DFT results

We ran r²SCAN on Ag2GeS3 (No. 9) and found that its hole conductivity effective mass (directional harmonic mean) is 0.513 m0.
We ran r2SCAN+SOC on the (1 0 0) facet of ZrAu2 (No. 139) (slab thickness = 3.5 Å) and found that its calculated band gap Eg is 0.00 eV.
When a neutral K vacancy (site 2 of 2) in K2S2O5 (No. 11) (cell size N_atoms = 36) is calculated with r²SCAN, the mean outward NN displacement Δr around the defect is 0.184 angstrom and the maximum host-atom displacement Δr_max is 0.269 angstrom.
When the (0 0 1) facet of Co4AgSe8 (No. 216) (slab thickness = 10.0 Å) is calculated with r²SCAN, the γ_surf is 0.38 J m⁻².
When PdNi2InSb (No. 156) is calculated with PBEsol, the bulk elastic modulus is 141 GPa.
We ran PBEsol on Fe substituting for Co (next to 2 Co, 6 Ni and 4 Pt) in Co3Pt2Ni3 (P-4m2) (1 in 12) and found that its energy of substitution is -0.24 eV.
We ran MS1 on a Rh-for-Sn substitution in SrSnO3 (strontium stannate) (No. 74) (25% Rh-doped) and found that its M_tot per cell is 1 μB and its highest spin moment of any atom is 0.660 μB.
When a Hg-for-Zn substitution (site 2 of 6) in CdZn6S7 (No. 160) (on 1 of 18 sublattice sites) is calculated with LDA (remark: doubtful: it includes the strain energy of another functional's geometry), the energy of substitution is 1.12 eV.
When a S-for-P substitution in Mo3P (trimolybdenum phosphide) (No. 5) (on 1 of 8 sublattice sites) is calculated with r²SCAN, the unit-cell edge length a is 10.89 angstrom, the cell length b is 9.822 angstrom, the lattice constant c is 4.817 angstrom, the avg. dopant–NN distance (8 neighbors) is 2.469 angstrom and the relative change in volume per atom is -0.131 %.
We ran HSE06 on the (10-10) surface of BaPdIn (P-62m) (20.1 Å film) and found that its work function φ is 2.02 eV.
We ran r2SCAN+D3(BJ) on a neutral As interstitial in In2Ga2P3As (Fmm2) (32-atom cell, from the pure elements) (remark: doubtful: it includes the strain energy of another functional's geometry) and found that its E_f is 2.88 eV.
We ran PBEsol on the (1 0 0) facet of Rb2NiBr5 (No. 107) (slab thickness = 14.9 Å) and found that its highest spin moment of any atom is 0.657 μB.